Q: What does PBEsol give for Al2Ga4P5As in P1, triclinic?
A: The orientationally averaged electronic relative permittivity εr,∞ is 10.14 and the orientationally averaged refractive index in the long-wavelength limit is 3.185.

Q: What does SOGGA11 give for CaGa2As2O7 in R32, rhombohedral?
A: The orientationally averaged electronic relative permittivity εr,∞ is 3.038 and the orientationally averaged refractive index in the long-wavelength limit is 1.743.

Q: What does PBEsol give for TlIn2N3O6 in C2, monoclinic (remark: doubtful)?
A: The orientationally averaged electronic relative permittivity εr,∞ is 6.380 and the orientationally averaged refractive index in the long-wavelength limit is 2.526.

Task: estimate the N12 result for strontium hexafluorogermanate (SrGeF6) in Fm-3m, cubic.
Answer: orientationally averaged electronic relative permittivity εr,∞ 1.773, orientationally averaged refractive index in the long-wavelength limit 1.331 and birefringence (ne − no) 0.000

Q: What does PBEsol give for Na2TiF6 in P-31m?
A: The orientationally averaged electronic relative permittivity εr,∞ is 2.243, the orientationally averaged refractive index in the long-wavelength limit is 1.498 and the birefringence (ne − no) is 0.014.
In experiments on Na2TiF6 (P321), the refractive index is 1.419 (at 589 nm, middle principal value).

Task: estimate the PBEsol result for Zn2Si2PSbAs2 in C2, monoclinic (remark: doubtful).
Answer: orientationally averaged electronic relative permittivity εr,∞ 14.00 and orientationally averaged refractive index in the long-wavelength limit 3.741

Q: What does GAM give for Zr4Rh4SbAs3 in P-43m, cubic (remark: doubtful)?
A: The orientationally averaged electronic relative permittivity εr,∞ is 17.70 and the orientationally averaged refractive index in the long-wavelength limit is 4.207.

Task: estimate the SOGGA result for Sr2AsBr in I4_1/amd, tetragonal (remark: doubtful).
Answer: orientationally averaged electronic relative permittivity εr,∞ 6.956 and orientationally averaged refractive index in the long-wavelength limit 2.637

Q: What does PBEsol give for strontium metaniobate (SrNb2O6) in C2/m, monoclinic?
A: The orientationally averaged electronic relative permittivity εr,∞ is 4.173 and the orientationally averaged refractive index in the long-wavelength limit is 2.043.

Q: What does PBEsol give for SnGe3Se8 in C2, monoclinic (remark: doubtful)?
A: The orientationally averaged electronic relative permittivity εr,∞ is 8.163 and the orientationally averaged refractive index in the long-wavelength limit is 2.857.

Task: estimate the PBEsol result for Zn2MgCdS3Se in Pm, monoclinic.
Answer: orientationally averaged electronic relative permittivity εr,∞ 5.864 and orientationally averaged refractive index in the long-wavelength limit 2.422

Task: estimate the PBEsol result for NaZn2InS4 in Cm, monoclinic (remark: doubtful).
Answer: orientationally averaged electronic relative permittivity εr,∞ 5.695 and orientationally averaged refractive index in the long-wavelength limit 2.386

Task: estimate the PBEsol result for zinc metastannate (ZnSnO3) in R32, rhombohedral (remark: doubtful).
Answer: orientationally averaged electronic relative permittivity εr,∞ 4.907 and orientationally averaged refractive index in the long-wavelength limit 2.215

Q: What does PBEsol give for ScIn2Ga2N5 in Cm (remark: doubtful)?
A: The orientationally averaged electronic relative permittivity εr,∞ is 7.064 and the orientationally averaged refractive index in the long-wavelength limit is 2.658.

Task: estimate the PBEsol result for CuBSTe in I2_12_12_1, orthorhombic (remark: doubtful).
Answer: orientationally averaged electronic relative permittivity εr,∞ 11.10 and orientationally averaged refractive index in the long-wavelength limit 3.332

Task: estimate the PBEsol result for RbCdSbBr5Cl in P1, triclinic.
Answer: orientationally averaged electronic relative permittivity εr,∞ 3.647 and orientationally averaged refractive index in the long-wavelength limit 1.910